According to DFT-LDA, tetragonal (P42/nmc) Hf0.5Zr0.5O2 with Sc on 6.25% of the cation sites and compensating vacancies on 1.56% of the O sites (clamped to the polar phase's (001) plane at -2% biaxial strain, in its own lowest orientation, one quasi-random Hf15Zr15Sc2O63 cell) (remark: the same calculation in r2SCAN+rVV10 missed its lab check) has an energy relative to the polar Pca21 film of 4.6 meV per formula unit.

At the DFT-LDA level, monoclinic P21/c Hf₀.₅Zr₀.₅O₂ with 3.12% cation-site Mg doping and 1.56% of O sites vacant for charge compensation (clamped to the polar phase's (001) plane at +2% biaxial strain, in its own lowest orientation, one quasi-random Zr16Hf15MgO63 cell) (remark: not checked against measurements) shows an energy relative to the polar Pca21 film of -74.6 meV per formula unit.

At the DFT-LDA level, orthorhombic ZrO₂ (space group Pbca, antipolar) (clamped to the polar phase's (001) plane at -1% biaxial strain, in its own lowest orientation) (remark: not checked against measurements) shows an energy relative to the polar Pca21 film of -17.8 meV per formula unit.

According to r2SCAN+rVV10, monoclinic (P21/c) Hf0.5Zr0.5O2 with Y on 6.25% of the cation sites and compensating vacancies on 1.56% of the O sites (clamped to the polar phase's (111) plane at +2% biaxial strain, in its own lowest orientation, one quasi-random Hf15Zr15Y2O63 cell) (remark: not checked against measurements) has an energy relative to the polar Pca21 film of 1.2 meV per formula unit.

At the DFT (PBEsol) level, Pca2₁ HfO₂ with 3.12% Mg on cation sites, compensated by vacancies on 1.56% of O sites (clamped to the polar phase's (001) plane at -2% biaxial strain, in its own lowest orientation, one quasi-random Hf31MgO63 cell) (remark: not checked against measurements) shows an energy relative to the polar Pca21 film of -24.4 meV per formula unit.

At the r2SCAN+rVV10 level, Hf₀.₅Zr₀.₅O₂ + 6.25 at.% Si (cation basis), orthorhombic Pbca, antipolar (clamped to the polar phase's (001) plane at -3% biaxial strain, in its own lowest orientation, one quasi-random Hf15Zr15Si2O64 cell) (remark: not checked against measurements) shows an energy relative to the polar Pca21 film of -20.4 meV per formula unit.

At the r2SCAN meta-GGA level, monoclinic (P21/c) Hf0.5Zr0.5O2 with Ca on 3.12% of the cation sites and compensating vacancies on 1.56% of the O sites (clamped to the polar phase's (001) plane at -1% biaxial strain, in its own lowest orientation, one quasi-random Zr16Hf15CaO63 cell) (remark: not checked against measurements) shows an energy relative to the polar Pca21 film of -37.4 meV per formula unit.

At the DFT (PBEsol) level, tetragonal (P42/nmc) ZrO2 with Ti on 6.25% of the cation sites (clamped to the polar phase's (001) plane at -2% biaxial strain, in its own lowest orientation, one quasi-random Zr30Ti2O64 cell) (remark: the same calculation in r2SCAN+rVV10 missed its lab check) shows an energy relative to the polar Pca21 film of 11.6 meV per formula unit.

According to DFT (PBEsol), monoclinic P21/c ZrO₂ with 3.12% cation-site Ba doping and 1.56% of O sites vacant for charge compensation (clamped to the polar phase's (001) plane at +3% biaxial strain, in its own lowest orientation, one quasi-random Zr31BaO63 cell) (remark: not checked against measurements) has an energy relative to the polar Pca21 film of -92.4 meV per formula unit.

According to HSE06 on r2SCAN+rVV10 geometries, strontium-doped tetragonal ZrO₂ (space group P42/nmc) with Sr on 3.12% of its cation sites and compensating vacancies on 1.56% of its O sites (clamped to the polar phase's (111) plane at -3% biaxial strain, in its own lowest orientation, one quasi-random Zr31SrO63 cell) (remark: the same calculation in r2SCAN+rVV10 missed its lab check; the tetragonal cell is distorted, and is tetragonal only on average) has an energy relative to the polar Pca21 film of -50.7 meV per formula unit.

According to HSE06 on r2SCAN+rVV10 geometries, yttrium-doped tetragonal ZrO₂ (space group P42/nmc) with Y on 6.25% of its cation sites and compensating vacancies on 1.56% of its O sites (clamped to the polar phase's (001) plane at -2% biaxial strain, in its own lowest orientation, one quasi-random Zr30Y2O63 cell) (remark: the same calculation in r2SCAN+rVV10 missed its lab check) has an energy relative to the polar Pca21 film of -7.3 meV per formula unit.

At the r2SCAN+rVV10 level, orthorhombic Hf₀.₅Zr₀.₅O₂ (space group Pbca, antipolar) (clamped to the polar phase's (111) plane at -2% biaxial strain, in its own lowest orientation, one quasi-random Hf16Zr16O64 cell) (remark: not checked against measurements) shows an energy relative to the polar Pca21 film of -23.3 meV per formula unit.

According to DFT-LDA, P42/nmc-phase HfO₂ with 1.56% O-site vacancies left uncompensated (clamped to the polar phase's (111) plane at 0% biaxial strain, in its own lowest orientation, Hf32O63 cell) (remark: the same calculation in r2SCAN+rVV10 missed its lab check) has an energy relative to the polar Pca21 film of 67.0 meV per formula unit.

At the HSE06 on r2SCAN+rVV10 geometries level, polar orthorhombic HfO₂ (space group Pca2₁) (clamped to the polar phase's (001) plane at +1% biaxial strain, in its own lowest orientation) (remark: not checked against measurements) shows an energy relative to the polar Pca21 film of -2.7 meV per formula unit.

At the r2SCAN+rVV10 level, ZrO₂ + 6.25 at.% Ge (cation basis), orthorhombic Pbca, antipolar (clamped to the polar phase's (001) plane at -3% biaxial strain, in its own lowest orientation, one quasi-random Zr30Ge2O64 cell) (remark: not checked against measurements) shows an energy relative to the polar Pca21 film of -46.6 meV per formula unit.

According to r2SCAN meta-GGA, tetragonal (P42/nmc) Hf0.5Zr0.5O2 with Ge on 6.25% of the cation sites (clamped to the polar phase's (111) plane at -2% biaxial strain, in its own lowest orientation, one quasi-random Hf15Zr15Ge2O64 cell) (remark: the same calculation in r2SCAN+rVV10 missed its lab check; the tetragonal cell is distorted, and is tetragonal only on average) has an energy relative to the polar Pca21 film of -24.8 meV per formula unit.

At the HSE06 on r2SCAN+rVV10 geometries level, Pca2₁ Hf₀.₅Zr₀.₅O₂ with 6.25% Gd on cation sites, compensated by vacancies on 1.56% of O sites (clamped to the polar phase's (001) plane at +3% biaxial strain, in its own lowest orientation, one quasi-random Hf15Zr15Gd2O63 cell) (remark: not checked against measurements) shows an energy relative to the polar Pca21 film of -23.2 meV per formula unit.

According to DFT (PBEsol), polar orthorhombic (Pca21) HfO2 with Sr on 3.12% of the cation sites and compensating vacancies on 1.56% of the O sites (clamped to the polar phase's (001) plane at 0% biaxial strain, in its own lowest orientation, one quasi-random Hf31SrO63 cell) (remark: not checked against measurements) has an energy relative to the polar Pca21 film of 0.0 meV per formula unit.

At the r2SCAN+rVV10 level, antipolar orthorhombic (Pbca) ZrO2 with Ce on 6.25% of the cation sites (clamped to the polar phase's (001) plane at -1% biaxial strain, in its own lowest orientation, one quasi-random Zr30Ce2O64 cell) (remark: not checked against measurements) shows an energy relative to the polar Pca21 film of -14.9 meV per formula unit.

At the DFT-LDA level, Pca2₁ ZrO₂ with 6.25% Gd on cation sites, compensated by vacancies on 1.56% of O sites (clamped to the polar phase's (001) plane at +2% biaxial strain, in its own lowest orientation, one quasi-random Zr30Gd2O63 cell) (remark: not checked against measurements) shows an energy relative to the polar Pca21 film of -13.1 meV per formula unit.

At the DFT-LDA level, oxygen-deficient ferroelectric o-phase Hf₀.₅Zr₀.₅O₂ (Pca2_1), uncompensated, O-site vacancy fraction 1.56% (clamped to the polar phase's (001) plane at -2% biaxial strain, in its own lowest orientation, one quasi-random Hf16Zr16O63 cell) (remark: not checked against measurements) shows an energy relative to the polar Pca21 film of -22.6 meV per formula unit.

According to r2SCAN+rVV10, the tetragonal polymorph of Hf₀.₅Zr₀.₅O₂ (P42/nmc) with cerium replacing 6.25% of the host cations (clamped to the polar phase's (001) plane at 0% biaxial strain, in its own lowest orientation, one quasi-random Hf15Zr15Ce2O64 cell) (remark: this method missed its lab check) has an energy relative to the polar Pca21 film of 47.3 meV per formula unit.

At the DFT (PBEsol) level, Pca2₁ HfO₂ with 3.12% Ba on cation sites, compensated by vacancies on 1.56% of O sites (clamped to the polar phase's (111) plane at 0% biaxial strain, in its own lowest orientation, one quasi-random Hf31BaO63 cell) (remark: not checked against measurements) shows an energy relative to the polar Pca21 film of 0.0 meV per formula unit.

At the DFT-LDA level, Pca2₁ ZrO₂ with 6.25% Si on the cation sites (clamped to the polar phase's (001) plane at -1% biaxial strain, in its own lowest orientation, one quasi-random Zr30Si2O64 cell) (remark: not checked against measurements) shows an energy relative to the polar Pca21 film of 0.0 meV per formula unit.

At the HSE06 on r2SCAN+rVV10 geometries level, Pca2₁ HfO₂ with 6.25% Si on the cation sites (clamped to the polar phase's (111) plane at 0% biaxial strain, in its own lowest orientation, one quasi-random Hf30Si2O64 cell) (remark: not checked against measurements) shows an energy relative to the polar Pca21 film of 0.0 meV per formula unit.

At the r2SCAN meta-GGA level, polar orthorhombic (Pca21) Hf0.5Zr0.5O2 with La on 6.25% of the cation sites and compensating vacancies on 1.56% of the O sites (clamped to the polar phase's (111) plane at +3% biaxial strain, in its own lowest orientation, one quasi-random Hf15Zr15La2O63 cell) (remark: not checked against measurements) shows an energy relative to the polar Pca21 film of 0.0 meV per formula unit.

According to r2SCAN+rVV10, monoclinic P21/c ZrO₂ with 6.25% cation-site Sc doping and 1.56% of O sites vacant for charge compensation (clamped to the polar phase's (001) plane at -1% biaxial strain, in its own lowest orientation, one quasi-random Zr30Sc2O63 cell) (remark: not checked against measurements) has an energy relative to the polar Pca21 film of -26.3 meV per formula unit.

According to r2SCAN meta-GGA, Pca2₁ ZrO₂ with 6.25% Al on cation sites, compensated by vacancies on 1.56% of O sites (clamped to the polar phase's (001) plane at -1% biaxial strain, in its own lowest orientation, one quasi-random Zr30Al2O63 cell) (remark: not checked against measurements) has an energy relative to the polar Pca21 film of 0.0 meV per formula unit.

At the r2SCAN meta-GGA level, HfO₂ + 6.25 at.% Ti (cation basis), orthorhombic Pbca, antipolar (clamped to the polar phase's (001) plane at -3% biaxial strain, in its own lowest orientation, one quasi-random Hf30Ti2O64 cell) (remark: not checked against measurements) shows an energy relative to the polar Pca21 film of -83.9 meV per formula unit.

According to DFT (PBEsol), Ca-doped antipolar orthorhombic Pbca ZrO₂ with 3.12% Ca on the cation sites and 1.56% charge-compensating O vacancies on the O sites (clamped to the polar phase's (111) plane at +1% biaxial strain, in its own lowest orientation, one quasi-random Zr31CaO63 cell) (remark: not checked against measurements) has an energy relative to the polar Pca21 film of -4.2 meV per formula unit.

At the DFT-LDA level, Pca2₁ ZrO₂ with 3.12% Mg on cation sites, compensated by vacancies on 1.56% of O sites (clamped to the polar phase's (001) plane at -3% biaxial strain, in its own lowest orientation, one quasi-random Zr31MgO63 cell) (remark: not checked against measurements) shows an energy relative to the polar Pca21 film of -61.0 meV per formula unit.

At the r2SCAN meta-GGA level, the tetragonal polymorph of Hf₀.₅Zr₀.₅O₂ (P42/nmc) with titanium replacing 6.25% of the host cations (clamped to the polar phase's (111) plane at -2% biaxial strain, in its own lowest orientation, one quasi-random Hf15Zr15Ti2O64 cell) (remark: the same calculation in r2SCAN+rVV10 missed its lab check; the tetragonal cell is distorted, and is tetragonal only on average) shows an energy relative to the polar Pca21 film of -2.0 meV per formula unit.